Computed values

Formula & Space group & Case & Method & Remark & Result \\
\hline
monoclinic HfO2 & P21/c & Na on Hf's site, net spin 3 μB at charge +2 and 2 μB at charge +1 & DFT-r2SCAN & the spin is unsure; the same atoms are lower as another defect; one charge would lose its carrier to a band; such values missed their lab check & effective mode energy in charge state +2, one-dimensional +2/+1 configuration coordinate 21 meV; structural relaxation energy of the q = +1 state from the atomic positions of the q = +2 state 0.93 eV; HR factor, q = +1, starting at the q = +2 geometry 25; effective mode energy in charge state +1, one-dimensional +2/+1 configuration coordinate 30 meV; emission FWHM at 0 K for electron capture in charge state +2 0.42 eV \\
Ir(cyclo[C(CHCH3)CHCHCHCH])(cod) adsorbed on Ir(211) & - & cod: 1,5-cyclooctadiene & rev-vdW-DF2 & - & shortest Ir_ads–Ir_surf distance 2.63 angstrom; closest C(ads)–Ir(surf) contact 2.11 angstrom; maximum Ir-C bond length within the adsorbate 2.16 angstrom; maximum C-C bond length within the adsorbate 1.54 angstrom \\
ZrO2(-111) (monoclinic, hydroxylated, 2.3 terminal OH + 2.3 bridging OH + 2.3 H2O per nm²) & - & - & r2SCAN on r2SCAN+rVV10 geometries & - & high-frequency relative permittivity in the thickness direction at mid-thickness of a thin slab 4.8 \\
Si-Si scission by H2O(l) (Si model cluster: SiH(SiH3)2-SiH3) & - & 3 additional explicit water molecules, pure water, direct pathway without an adduct & r2SCAN-D4/SMD//B3LYP-D4 & this method missed its lab check & complexation free energy at 25 °C (reactant complex minus separated reactants) 21.5 kJ/mol; G_rel of TS1 (Si-O formation, Si-Si scission, H transfer, T = 25 °C, isolated reactants as zero) 138.1 kJ/mol; free energy at 25 °C of the bond-cleaved intermediate with a new group on the centre, relative to the isolated reactants 124.5 kJ/mol; G_rel of the product complex (25 °C, reference: infinitely separated reactants) -23.9 kJ/mol \\
O_i defect in amorphous In-Ga-Zn oxide, cation ratio In:Ga:Zn = 4:1:1 & - & charge -2, as an oxide ion, with O bonded to In at 2.06 Å, In at 2.16 Å, In at 2.16 Å, In at 2.38 Å & DFT-r2SCAN & a learned potential made the glass & maximum harmonic wavenumber ν̃_max of the defect atoms, host held fixed 600 cm-1; Bader charge of that O -1.30 e \\
lone tungsten (W) atom on free-standing monolayer h-BN with an isolated B vacancy, lattice stretched 6% in both in-plane directions & - & adsorbed state, relaxed & r2SCAN+rVV10 & - & Bader charge on the W atom 1.53 e; W magnetic moment (Hirshfeld) 2.47 μ_B; total magnetic moment 3 μ_B; shortest tungsten–nitrogen distance 1.95 angstrom \\
Ir(cod) adsorbed on Al/Ir-terminated IrAl(110) & - & cod: 1,5-cyclooctadiene & rev-vdW-DF2 & - & closest Ir(ads)–Al(surf) contact 2.43 angstrom; shortest Ir_ads–Ir_surf distance 2.81 angstrom; maximum Ir-C bond length within the adsorbate 2.22 angstrom; maximum C-C bond length within the adsorbate 1.54 angstrom \\
gas-phase dissociative ionization e⁻ + Hf(NEtMe)2 → Hf(NEtMe) + NEtMe⁺ (rearranged) + 2 e⁻ & - & - & PBE0-D3(BJ)//ωB97X-D3(BJ) & not checked against measurements & thermochemical threshold Eth(0 K) 8.96 eV \\
Si0.5Ge0.5(100)(2×1) with two F per dimer (one on each atom) & - & etch step (*Ge)2(*GeF)SiF + HF(g) → (*Ge)(*GeF)SiF2 + *GeH (HF breaking the Si-Ge back bond), reacting Si: initial d(Si-F) = 1.59 Å, d(Si-Ge) = 2.38, 2.38, 2.46 Å, 2.38 Å bond broken, 1.22 nm² supercell & transition-state theory on HSE06-D3(BJ)//r2SCAN+rVV10 & r2SCAN+rVV10 missed its lab check on barriers; one random arrangement of the alloy & log10(r/s⁻¹) for barrier crossing per vacant site from the gas at 1 Torr and 25 °C -16.5; log10(r/s⁻¹) for barrier crossing per vacant site from the gas at 1 Torr and 250 °C -8.2; log10(r/s⁻¹) for barrier crossing per vacant site from the gas at 1 Torr and 600 °C -3.7; log10 of the rate constant in s⁻¹ for reaction from the adsorbed state at 25 °C -14.0; log10 of the rate constant in s⁻¹ for reaction from the adsorbed state at 250 °C -2.6; log10 of the rate constant in s⁻¹ for reaction from the adsorbed state at 600 °C 3.5 \\
Cu & Fm-3m & Ti migration by the vacancy mechanism, on Cu's site, paired with a vacancy of Cu & RPBE on r2SCAN geometries & the same calculation in r2SCAN missed its lab check on differences between solutes & Ea for diffusion, equilibrium cv 1.55 eV; extrinsic diffusion activation energy (fixed vacancy concentration) 0.59 eV \\
alpha-quartz silicon dioxide & - & niobium incorporated on the silicon sublattice (Nb_Si) & DD-RSH-CAM & less sure for a partly filled d or f shell; the carriers may be the host's own; the host's gap may be too wide; this method missed its lab check & (0/2-) thermodynamic transition level above the valence band edge 9.10 eV; (0/2-) thermodynamic transition level below the conduction band edge 1.82 eV \\
cluster of 2 Co atoms on Pt(111) & - & lowest total energy among the structures sampled, no cluster-surface reaction & r2SCAN+rVV10 & this method missed its lab check; includes a change of the slab's own moment; the program warned about an electronic state; the reference is hcp Co, though this method puts fcc lower & per-atom energy with the bulk metal as zero 0.74 eV \\
nitrogen substituting for oxygen in amorphous indium gallium oxide with In:Ga = 3:1 & - & O site with Ga–O = 1.97 Å and In–O = 2.12, 2.19, 2.32 Å before defect formation & DFT-r2SCAN & a learned potential made the glass; not checked against measurements, and a related check on crystals missed; a single hole may be bound too weakly; one site in one model & effective correlation energy U_eff 0.34 eV \\
amorphous 3:1:2 indium-gallium-zinc oxide & - & Zn atom (bonded to 5 O; to 4 O without the defect; 3.11 Å from the defect) at interstitial H (charge -1; as a hydroxyl; nearest metals Ga at 2.4 Å, In at 2.6 Å, Zn at 2.7 Å, In at 2.7 Å and In at 2.9 Å) & HSE06 on r2SCAN geometries & such values missed their lab check; a learned potential made the glass; metals trap two of the electrons, and in HSE06 such forms are almost never as stable as charge +1; includes a lasting rearrangement of the glass & ⁶⁷Zn C_Q 23.0 MHz \\
reaction TiSi2(s) + SiCl4(g) → 3 Si(s) + TiCl4(g) & - & - & r2SCAN+rVV10//rev-vdW-DF2 & this method missed its lab check, putting depositions too far uphill & reaction energy without zero-point or thermal corrections -0.23 eV; Gibbs free energy of reaction at 200 °C and 1 bar partial pressure of each gas -0.30 eV; Gibbs free energy of reaction at 300 °C and 1 bar partial pressure of each gas -0.32 eV; Gibbs free energy of reaction at 400 °C and 1 bar partial pressure of each gas -0.34 eV \\
O vacancy near the interface of amorphous Al2O3 on the (001) surface of bixbyite In2O3 & - & 7.2 Å into the bixbyite In2O3 from interface 2, total charge 0, reaction: the O vacancy + H2 → 2 H on its cations & DFT-HSE06 & one path at one site in one model; an end point may not be fully relaxed; not checked against measurements & apparent reaction barrier measured from the isolated neutral site and gaseous H2 1.85 eV; formation energy of the final state from the neutral site and gas-phase H2 0.47 eV \\